Computed values

1. tetragonal Mn4 Ni3 Pd2 Pt1 (P4mm, tetragonal): BLYP total magnetic moment per atom 1.72 μ_B/atom
2. cubic Cl3 Fe1 Rb1 (Pm-3m, cubic), -1.5% uniaxial strain along [001]: PBEsol+SOC total magnetic moment per atom 0.00 μ_B/atom
3. cubic Hg3 Mn1 Se4 (P-43m, cubic): DFT (LDA) total magnetic moment per atom 0.61 μ_B/atom
4. orthorhombic Co2 Fe1 Ni5 (Cmmm, orthorhombic): BEEF-vdW total magnetic moment per atom 1.13 μ_B/atom